DFT (r2SCAN) predicts that Bi2MoO6 (Pca21) has a b-axis hole mass mh,b of 2.6 m_0, a mh* along a of 4.1 m_0 and a hole effective mass along c of 4.7 m_0. hybrid DFT (HSE06) predicts that Pr2(C2O4)3·6H2O (P-1) (remark: 4f levels left out) has a computed band-gap energy of 4.92 eV. r2SCAN shifted to the HSE06 gap predicts that LiSbSiO5 (C2/c) has a direct absorption onset at α = 1 μm⁻¹ of 5.63 eV, a computed E_onset − Eg of 0.80 eV, a direct absorption onset at α = 10 μm⁻¹ of 6.46 eV, a direct absorption coefficient at 589 nm of 0.00 per μm and an ideal solar cell efficiency for a 0.5 μm thick absorber with direct absorption only of 0.0 %. DFT (r2SCAN) predicts that Y4BSeS2 (I-4m2) has a ħω_p (intraband, unscreened) of 3.39 eV, a minimum unscreened ħω_p over polarizations of 2.85 eV, an energy of the lowest plasmon mode of 13.39 eV, a solar energy absorption of an opaque layer of 59 %, a luminous transmittance T_lum for a 10 nm thin film of 52 % and a hyperbolic window width of 0.00 eV. DFT (r2SCAN) gives NiMoTi3 (Cmcm) a CIE 1976 lightness of 82, an a* (CIELAB colour) of 2, a yellowness (b*) of 1 and a CIELAB chroma C* of 2. DFT (r2SCAN) gives CuNiSc2 (P4/mmm) an absorptive part of the interband relative permittivity at 0.5 eV of 33, an absorptive part of the interband relative permittivity at 0.75 eV of 15, an absorptive part of the interband relative permittivity at 1 eV of 11, an absorptive part of the interband relative permittivity at 1.25 eV of 7.3, an absorptive part of the interband relative permittivity at 1.5 eV of 4.9 and an absorptive part of the interband relative permittivity at 2 eV of 5.7. DFT (r2SCAN) predicts that NbZrAs (I4/mmm) has a Zr 4d partial density of states at the Fermi level per eV per Zr atom of 0.70, a Nb 4d partial density of states at the Fermi level per eV per Nb atom of 0.59, an As 4s partial density of states at the Fermi level per eV per As atom of 0.012 and an As 4p partial density of states at the Fermi level per eV per As atom of 0.088. DFT (r2SCAN) gives Zr6C3ON2 (C2/m) a stiffness matrix element C44 of 185 GPa, a stiffness matrix element C55 of 154 GPa, a stiffness matrix element C66 of 151 GPa, a stiffness matrix element C15 of 20.6 GPa, a stiffness matrix element C25 of -7.6 GPa and a stiffness matrix element C35 of -2.7 GPa.